First-principles data

InP(100)-(2×2), ending in P dimers with one H each, etch step *In + *PH + HF(g) + NH3(g) → *In-F + *PH-H + NH3(g) (HF splitting its H-F bond over In and PH, with NH3 as the proton's relay), 1.39 nm² cell
functional: r2SCAN+rVV10
r(In–F) for the newly formed bond, product: 2.16 angstrom
r(P–H) for the newly formed bond, product: 1.42 angstrom

fluorinated (111)-oriented slab of bixbyite In₂O₃ with 10.1 × 10¹⁴ fluorine atoms per cm², etch step *InF4 + *O + HF(g) + HF(g) → *InF4-F + *O-H + HF(g) (HF splitting its H-F bond over InF4 and O, with a second HF as the proton's relay), 1.78 nm² cell
functional: r2SCAN+rVV10
remark: the surface has many forms, and lower ones may exist
r(In–F) for the newly formed bond, product: 1.98 angstrom
r(O–H) for the newly formed bond, product: 0.97 angstrom